| formula | theory | Co-C distance (reacting bond in the first reactant) [Å] | Co-C Mayer bond order (reacting bond in the first reactant) | Hirshfeld charge on the Co in the first reactant [e] | H-O distance (reacting bond in the second reactant) [Å] | H-O Mayer bond order (reacting bond in the second reactant) |
|---|---|---|---|---|---|---|
| gas-phase conversion of Co(CH2CHCH2)(CO)3 to Co(OOH)(CO)3 via protonolysis by H2O2 with release of CH3CHCH2 | ωB97X-D3(BJ) | 1.99 | 1.93 | -0.02 | 0.97 | 0.98 |